First-principles data

interstitial O atom in the vicinity of the a-Hf0.5Zr0.5O2/a-SiO2 interface (5.8 Å into the amorphous Hf0.5Zr0.5O2 from interface 2, bonded to 2 O at charge +2, bonded to 1 Hf + 2 Zr at charge -2) was studied in HISS (remark: one site in one model; the defect moves or rebonds away from this site; not converged with the cell's size; its depth differs with its charge; the same calculation in HSE06 missed its lab check), where its Fermi level above the amorphous Hf0.5Zr0.5O2 VBM at which charge states 0 and -2 have equal formation energy equals 2.40 eV.